| Crystal | Symmetry | Method | Remark | Highest optical phonon frequency at Γ [cm⁻¹] |
|---|---|---|---|---|
| V2NAs | P63/mmc | PET-OMat-S (machine-learned potential) | without LO-TO splitting | 565 |